Computed values

r2SCAN run on tetragonal Cr1 O6 Rh2 (P42/mnm) finished: net spin moment = 0.0 μB/atom
r2SCAN shifted to the HSE06 gap run on triclinic Ba1 Bi1 O6 Sb1 Sr1 (P-1) finished: principal index of refraction at λ = 589 nm with vibration direction 42° from c = 2.19, n(589 nm) at 48° from the b axis = 2.20, n(589 nm) at 34° from the a axis = 2.22
r2SCAN+U run on rhombohedral Mn2 O3 (R-3) finished: fully spin-polarised energy range at the top of the valence band = 1.25 eV, E_CBM(opposite spin) − E_CBM = 1.77 eV
r2SCAN+rVV10 run on orthorhombic Au2 Ge1 Se4 Sr1 (I222) finished: mean Bader effective charge QB of Sr = 1.58 e, mean Bader effective charge QB of Au = -0.04 e, mean Bader effective charge QB of Ge = 0.99 e, mean Bader effective charge QB of Se = -0.62 e
HSE06 run on tetragonal Au5 Ca1 In1 (I-4m2) finished: computed band gap = 0.0 eV
r2SCAN run on orthorhombic B4 Fe2 Mo1 (Immm) finished: EFG tensor eigenvalue Vzz for Mo = 5.41 ×10²¹ V/m², EFG asymmetry parameter η at the Mo site = 0.23, Mo quadrupolar coupling constant CQ (absolute value) = 2.88 MHz, highest Mo NQR frequency = 0.853 MHz, EFG tensor eigenvalue Vzz for Fe = -4.42 ×10²¹ V/m², EFG asymmetry parameter η at the Fe site = 0.82
r2SCAN run on monoclinic Mg5 Mo3 O30 Sr10 W2 (C2/m) finished: formation enthalpy = -2.9 eV per atom
r2SCAN run on In(SO4)(OH) (C2/c) finished: formation enthalpy = -1.6 eV per atom